Computed values

Task: estimate the r2SCAN result for a Ga atom (bonded to 4 O; 3.23 Å from the defect) at an O vacancy holding one H (charge -1; as H on metal; the missing O was bonded to 2 In and 2 Zn; nearest metals Zn at 1.7 Å, Zn at 1.9 Å, In at 2.7 Å, In at 2.7 Å and Ga at 3.2 Å) in amorphous InGaZnO4 (cooled at 270 K/ps) (remark: such values missed their lab check; a learned potential made the glass; metals trap two of the electrons, and in HSE06 such forms are almost never as stable as charge +1; includes a lasting rearrangement of the glass).
Answer: ⁷¹Ga quadrupole coupling constant (C_Q) 26.2 MHz and quadrupolar asymmetry 0.34